Computed values

* Sc2GaGe2 (space group P4/mbm): DFT (r2SCAN) plasma frequency 3.86 eV, rms Fermi velocity 4.82 ×10⁵ m/s, resistivity times mean free path 16.8 ×10⁻¹⁶ Ω m², lowest plasma frequency 3.61 eV, highest plasma frequency 3.98 eV, resistivity times mean free path along best axis 16.2 ×10⁻¹⁶ Ω m²
* Ta2Nb5Mo (space group I4/mmm): DFT (r2SCAN) quadrupole coupling size (Mo) 0.624 MHz, highest NQR line (Mo) 0.187 MHz
* Mn3RhP2 (space group Pmc2_1): DFT (r2SCAN) log moment slope with log volume 1.19, hydrostatic bulk modulus 106 GPa
* Sr2Mg3Ag (space group R-3m): DFT (r2SCAN) volume 29.1 Å³ per atom